AcBi2 in P-1
functional: r2SCAN+rVV10
magnetization M: 0.00 Bohr magnetons per atom

tetragonal GaInTe5 in I-4, (310) facet
functional: r2SCAN
surface energy: 0.24 J m-2